[DFT (r2SCAN)] Ga2S3 [Imm2]: electronic contribution to the dielectric constant = 5.47, ε_0 − ε_∞ = 3.51, n = 2.34, birefringence magnitude = 0.055, reflectivity below the band gap = 0.161, electronic dipole polarizability = 15.7 Å³ per formula unit [experimental value: Ga2S3 (β, monoclinic, Cc): size of the birefringence = 0.0239 (single crystal); Ga2S3 (γ, F-43m): electronic permittivity = 5.8 (298 K, infrared reflectivity)]